DFT results

With PBEsol on r²SCAN+rVV10 geometries, we obtain for anatase-structured TiO2–HfO2 ordered as a (100) superlattice (3:1 layering, zero stress, P21/m symmetry, ideal-anatase axes) (remark: not checked against measurements) an average BEC of O along a of -3.13 e, an average Born effective charge of O along the b axis of -3.02 e and an average c-axis Born charge of oxygen of -2.73 e.